{"formula": "YCuPb", "sg": "P63mc", "case": "(10-10) surface, 15.8 Å film", "xc": "GGA-PBEsol", "work function [eV]": 4.4}
{"formula": "TiPtCuAl", "sg": "F-43m", "case": "(110) surface, film thickness 10.8 Å", "xc": "HSE06 hybrid DFT", "work function [eV]": 4.3}
{"formula": "zirconium triselenide (ZrSe3)", "case": "substitutional antimony on the selenium site (SbSe) (3-fold site) in a sheet, x_Sb = 8.33%", "xc": "r2SCAN meta-GGA", "remark": "doubtful: the cells may differ in a second way, such as a distortion that only some of them made, so their differences needn't come from the stated change", "work function [eV]": 5.4}
{"formula": "TaMoTe4", "sg": "Pmn21", "case": "2D sheet, 1-layer slab", "xc": "r²SCAN+SOC", "work function [eV]": 4.9}